{"formula": "CoIn(BO3)2", "sg": "R-3", "xc": "r²SCAN+U", "wavenumber of the most intense infrared band [1/cm]": 1237, "intensity of the strongest IR band [km/mol]": 5805, "total infrared absorption intensity [km/mol]": 8369, "max. polar LO freq. [1/cm]": 1375}